First-principles data

Task: estimate the PET-OMat-S+D3(BJ) (machine-learned potential) result for NaBaZnSb (F4̄3m, no. 216).
Answer: formation enthalpy -0.46 eV/atom

Q: What does PET-OMat-S (machine-learned potential) give for Rh₄Co₅ (I4/mmm, no. 139)?
A: The formation enthalpy is 0.07 eV/atom.

Q: What does rVV10 give for VTiMoS₆ (P3m1, no. 156)?
A: The formation enthalpy is -1.07 eV/atom.

Q: What does GGA-PBEsol give for LaZnAlGaPb (P4mm, no. 99)?
A: The formation enthalpy is -0.29 eV/atom.